Simulation summary

AlCoO3 [#14] by r2SCAN+U => D_calc 5.23 g cm⁻³, energy relative to the most stable decomposition products 27 meV per atom
Rh2LiB2 [#15] by DFT (r2SCAN) => D_calc 5.65 g cm⁻³, E_coh 5.26 eV atom⁻¹, electronic density of states at the Fermi level N(E_F) 0.209 per eV per atom
CrAgRbO4 [#159] by DFT (r2SCAN) => D_calc 4.01 g cm⁻³, energy relative to the most stable decomposition products 24 meV per atom, E_coh 4.28 eV atom⁻¹
RbTlO2 [R-3m] by DFT (r2SCAN) => D_calc 7.95 g cm⁻³, energy relative to the most stable decomposition products -65 meV per atom, E_coh 3.25 eV atom⁻¹
CrB-type SrSi by DFT (r2SCAN) => D_calc 3.48 g cm⁻³, energy relative to the most stable decomposition products -50 meV per atom, E_coh 3.78 eV atom⁻¹, electronic density of states at the Fermi level N(E_F) 0.28 per eV per atom [experimental value: density 3.39 g/cm³ (CrB type (CaSi isotype), single crystal)]
PdK3As [#63] by DFT-PBE => D_calc 2.96 g cm⁻³, energy relative to the most stable decomposition products 24 meV per atom, E_coh 2.11 eV atom⁻¹, electronic density of states at the Fermi level N(E_F) 0.27 per eV per atom
YCaAs [#62], nonmagnetic calculation by DFT-PBE => D_calc 4.13 g cm⁻³, E_coh 3.87 eV atom⁻¹, electronic density of states at the Fermi level N(E_F) 1.27 per eV per atom
Mn3LiC [#221] by DFT (r2SCAN) => D_calc 4.69 g cm⁻³, energy relative to the most stable decomposition products 59 meV per atom, E_coh 3.79 eV atom⁻¹, electronic density of states at the Fermi level N(E_F) 0.48 per eV per atom
RbCr2PS [I4mm] by DFT (r2SCAN) => D_calc 3.74 g cm⁻³, energy relative to the most stable decomposition products 104 meV per atom, E_coh 3.51 eV atom⁻¹, electronic density of states at the Fermi level N(E_F) 0.62 per eV per atom
HgTeS3 [#62] by r2SCAN+rVV10 => D_calc 5.89 g cm⁻³, energy relative to the most stable decomposition products 80 meV per atom, E_coh 2.51 eV atom⁻¹
Sn3Nd2Sb5 [#139] by r2SCAN+rVV10 => D_calc 6.78 g cm⁻³, electronic density of states at the Fermi level N(E_F) 0.477 per eV per atom
CdBaS2 [#62] by r2SCAN+rVV10 => D_calc 4.95 g cm⁻³, energy relative to the most stable decomposition products 12 meV per atom, E_coh 4.06 eV atom⁻¹
Bi2Pb2Ba3O12 [#123] by DFT (r2SCAN) => D_calc 7.78 g cm⁻³, energy relative to the most stable decomposition products 80 meV per atom, E_coh 4.30 eV atom⁻¹, electronic density of states at the Fermi level N(E_F) 0.14 per eV per atom
Ni2CoO5B [#10] by DFT (r2SCAN) => D_calc 5.56 g cm⁻³, energy relative to the most stable decomposition products 5 meV per atom, E_coh 5.45 eV atom⁻¹
Ge4Te2SeS [#1] by DFT-PBE => D_calc 5.35 g cm⁻³, E_coh 3.32 eV atom⁻¹
MnCl3 [C2/m] by r2SCAN+U+rVV10 => D_calc 2.88 g cm⁻³, energy relative to the most stable decomposition products -25 meV per atom